Calculations on an O atom (bonded to 1 In, 1 Ga and 1 Zn; 3.28 Å from the defect) at an O vacancy holding one H (charge +1; as H on metal; the missing O was bonded to 3 In and 1 Ga; nearest metals Ga at 1.8 Å, In at 2.4 Å, In at 2.5 Å, In at 2.5 Å and Ga at 3.6 Å) in amorphous 2:1:2 indium-gallium-zinc oxide with HSE06 on r2SCAN geometries (remark: such values missed their lab check; a learned potential made the glass) yield a ¹⁷O quadrupolar coupling constant C_Q of 4.64 MHz.
With LAK on r2SCAN geometries, we obtain for an O atom (bonded to 1 In and 2 Ga; to 1 In and 3 Ga without the defect; 3.52 Å from the defect) at interstitial H (charge -1; as a hydroxyl; nearest metals Ga at 2.5 Å, Ga at 2.6 Å, Zn at 2.6 Å, In at 2.8 Å and Ga at 2.8 Å) in amorphous 1:2:1 indium-gallium-zinc oxide (remark: such values missed their lab check; a learned potential made the glass; it may ionize in a larger cell; metals trap two of the electrons, and in HSE06 such forms are almost never as stable as charge +1) a ¹⁷O quadrupolar coupling constant C_Q of 4.80 MHz.
Calculations on an O atom (bonded to 2 Ga and 2 Zn; 2.81 Å from the defect) at an O vacancy holding one H (charge -1; as H on metal; the missing O was bonded to 2 Ga and 1 Zn; nearest metals Ga at 1.9 Å, Zn at 2.1 Å, Ga at 2.7 Å, Ga at 3.1 Å and Zn at 3.4 Å) in amorphous InGaZnO4 with DFT (r2SCAN) (remark: such values missed their lab check; a learned potential made the glass; it may ionize in a larger cell; metals trap two of the electrons, and in HSE06 such forms are almost never as stable as charge +1) yield a ¹⁷O quadrupolar coupling constant C_Q of 3.00 MHz and a quadrupolar asymmetry of 0.48.
Calculations on an O atom (bonded to 2 In and 1 Ga at 1.86 to 2.11 Å) in amorphous InGaO_x (In/Ga = 1/2) (sample 1, generated by quenching, no defect introduced) with r2SCAN with semicore states (remark: such values missed their lab check; a learned potential made the glass) yield a ¹⁷O quadrupolar coupling constant C_Q of 4.83 MHz.